Computed values

PBEsol predicts that random substitution of silicon by indium in CoSi$_2$ in Fm$\bar{3}$m (12.1 per 100 lattice sites, or 18% of the Si sites) has a minimum interatomic distance r$_{min}$ for In-In pairs of 2.74 angstrom, a closest In···Co contact of 2.41 angstrom, a closest In···Si contact of 2.63 angstrom, a minimum interatomic distance r$_{min}$ for Co-Co pairs of 2.65 angstrom, a closest Co···Si contact of 2.12 angstrom and a minimum interatomic distance r$_{min}$ for Si-Si pairs of 2.41 angstrom.